[transition-state theory on optB88-vdW//r2SCAN+rVV10] bare tungsten(110), reaction HfCp(OMe)3 → Hf(C5H5)(OMe)2* + OMe* (HfCp(OMe)3 = (cyclopentadienyl)trimethoxohafnium) at a full inhibitor layer of acetylacetone (enol) (bound by Hacac → C5H7O2* + ½ H2; 2.7 per nm²), at a gas pressure of 10 Pa, in a 1.48 nm² simulation cell (remark: not checked against measurements; with estimated vibrations): log10 of the rate constant of the reaction from the adsorbed state in s⁻¹ (250 °C) = -15.9